α-cristobalite SiO2(101) with 4.9 single silanols per nm², reaction O-H* + AlHMe2 → O-AlMe2* + H2 (first ligand exchange), 1.63 nm² cell / transition-state theory on rev-vdW-DF2//r²SCAN+rVV10 (remark: r2SCAN+rVV10 missed its lab check on barriers) / log10 of the rate of crossing the barrier in s⁻¹ (from the gas at 1 Torr, per free site, 400 °C): 4.2 / log10 of the rate constant of crossing the barrier in s⁻¹ (from the adsorbed state, 100 °C): 5.9 / log10 of the rate constant of crossing the barrier in s⁻¹ (from the adsorbed state, 200 °C): 7.3 / log10 of the rate constant of crossing the barrier in s⁻¹ (from the adsorbed state, 300 °C): 8.3 / log10 of the rate constant of crossing the barrier in s⁻¹ (from the adsorbed state, 400 °C): 9.0
Si(111) with one H on each top Si atom, etch step (*Si)3SiF + HF(g) → (*Si)2SiF2 + *SiH (HF breaking the Si-Si back bond), 1.15 nm² supercell / transition-state theory on ωB97M-V//r²SCAN+rVV10 with a CCSD(T) cluster correction (remark: r2SCAN+rVV10 missed its lab check on barriers) / log10 of the rate of crossing the barrier in s⁻¹ (from the gas at 1 Torr, per free site, 25 °C): -27.7 / log10 of the rate of crossing the barrier in s⁻¹ (from the gas at 1 Torr, per free site, 250 °C): -14.5 / log10 of the rate of crossing the barrier in s⁻¹ (from the gas at 1 Torr, per free site, 600 °C): -7.4 / log10 of the rate constant of crossing the barrier in s⁻¹ (from the adsorbed state, 25 °C): -22.2 / log10 of the rate constant of crossing the barrier in s⁻¹ (from the adsorbed state, 250 °C): -7.6
H-terminated Si0.5Ge0.5(001)-(2×1) apart from the reaction site, pseudomorphically strained to Si (−2.0%), reaction Si2H6(g) → SiH3* + SiH3* (dissociative adsorption) at the two atoms of one dimer (bare Ge and bare Ge), 2.36 nm² supercell / transition-state theory on rev-vdW-DF2//r²SCAN+rVV10 (remark: r2SCAN+rVV10 missed its lab check on barriers; one random arrangement of the alloy) / log10 of the rate of crossing the barrier in s⁻¹ (from the gas at 1 Torr, per free site, 400 °C): 0.2 / log10 of the rate of crossing the barrier in s⁻¹ (from the gas at 1 Torr, per free site, 600 °C): 0.6 / log10 of the rate of crossing the barrier in s⁻¹ (from the gas at 1 Torr, per free site, 800 °C): 0.8 / log10 of the rate of crossing the barrier in s⁻¹ (from the gas at 1 Torr, per free site, 1000 °C): 1.0 / log10 of the rate constant of crossing the barrier in s⁻¹ (from the adsorbed state, 400 °C): 8.0 / log10 of the rate constant of crossing the barrier in s⁻¹ (from the adsorbed state, 600 °C): 8.8